Cu2CoSiO5 (space group C2/m) / PBEsol / magnetization M: 0.3 μB/atom
trigonal InGa$_{2}$TeSe$_{2}$ (space group P3m1), phosphorus dopant on a tellurium site (site 2 of 2), 1 out of 8 / DD-RSH-CAM (remark: doubtful) / net spin magnetization integrated over the cell: 1 Bohr magnetons
rhombohedral CsAcTe$_{2}$ (space group R-3m), (11-20) face, 7.2 Å thick film / r2SCAN / surface formation energy: 0.5 J/m²
Ti3VWC5 (space group R3m), neutral V vacancy, 40-atom cell / SCAN+rVV10 / DOS within ~0.4 eV of E$_{F}$: 0.267 states/eV per atom